First-principles data

Crystal; Symmetry; Method; Remark; Enthalpy of formation [eV/atom]
Mg2NiAu3; R-3m; DFT (r2SCAN); -; -0.3
Ir10MoTa; C2/m; OFR2; doubtful: it includes the strain energy of another functional's geometry; -0.3
AlCuPd2; I4/mmm; DFT (PBEsol); -; -0.6
Na3AsS4; Pmn21; DFT (PBEsol); -; -0.7
Pd2LaSr; P4/mmm; DFT (PBEsol); -; -0.6
Hf2Nb2CN3; P-3m1; DFT (PBEsol); -; -1.3
ZrTiMo2N2; Pm; DFT (r2SCAN); -; -0.9
Ga2In2P2SbAs; P2; N12; -; -0.2
BeCs4Sb2; R-3m; PET-OMat-S (machine-learned potential); -; -0.4
Si5C4Ge; I-4; r2SCAN+rVV10; -; 0.0
PtFrH; Cmcm; optB88-vdW; -; -0.3
PdSr2; Fm-3m; DFT-LDA; -; -0.4